According to HSE06, Ge on Zr's site next to Ge on Zr's site in monoclinic ZrO2 (P21/c) (charge -1, spin 1/2, about C1 symmetry, nucleus: Ge with 5 O at 1.85 to 1.97 Å, part of the defect, 4.15 Å from the atom with the most spin) (remark: this charge is never the stable one; the isotropic part lacks core polarization) has a smallest-magnitude principal value of the ⁷³Ge hyperfine tensor of -2.57 MHz, a ⁷³Ge hyperfine principal value A_2 (ordered by magnitude) of -2.62 MHz and a principal component of A(⁷³Ge) with the largest absolute value of -2.79 MHz. According to HSE06, an interstitial oxygen atom next to sulfur on a lattice site in diamond-cubic Ge (at the measured lattice, charge +1, spin 1/2, about C1 symmetry, nucleus: Ge with 3 Ge at 2.43 to 2.45 Å, with the most spin) (remark: the isotropic part lacks core polarization) has a smallest-magnitude principal value of the ⁷³Ge hyperfine tensor of -159 MHz, a ⁷³Ge hyperfine principal value A_2 (ordered by magnitude) of -159 MHz and a principal component of A(⁷³Ge) with the largest absolute value of -220 MHz.